Compound & Method & Interfacial work of separation [J/m2] & Shortest nearest-neighbour distance across the interface [Å] & Dipole potential step across the interface [eV] \\
\hline
cubic Ge(100)/hexagonal WSe2(0001) interface & r2SCAN+rVV10 & 0.39 & 2.98 & 0.12 \\